HISS predicts that uranium rhodium germanide (URh2Ge2) [No. 139] has a density of states within about 0.4 eV of the Fermi level of 0.310 states/eV per atom and a largest spin moment on one atom of 2.071 μB.

PBEsol gives manganese [No. 229] (at 10 GPa) (remark: doubtful) a net moment of 0.54 μB/atom.

rev-vdW-DF2 gives GaAs5Se6Te3 [No. 156] (+3% biaxial strain in the (0001) plane, other dimensions held) an energy relative to the unstrained cell of 15.70 meV/atom and a mean in-plane stress, positive in tension of 3.266 GPa.

PBEsol gives magnesium zirconium nitride (MgZr3N4) [No. 221] a volume of 11.5 Å³/atom.